## SrZn2Sn2 (P4/nmm, No. 129)
r2SCAN results
interband imaginary permittivity ε″ at 0.5 eV: 39
interband imaginary permittivity ε″ at 0.75 eV: 16
interband imaginary permittivity ε″ at 1 eV: 9.5
interband imaginary permittivity ε″ at 1.25 eV: 7.5
interband imaginary permittivity ε″ at 1.5 eV: 12
interband imaginary permittivity ε″ at 2 eV: 26